We ran SG4 on a (001) film of SrNi2Ga2 (about 9 Å thick (on the ordered crystal's own axes), with Rh for the outermost Ni) (remark: doubtful) and found that its electronic density of states near the Fermi level (within about 0.2 eV) is 0.629 states/eV per atom. When La substituting for Sr in cubic SrTiO3 (Pm-3m) (1 in 8) is calculated with DFT-r2SCAN, the unit cell dimension a is 3.916 Å, the mean distance between the dopant and its 12 nearest neighbours is 2.723 Å and the volume change per atom is 0.240 %.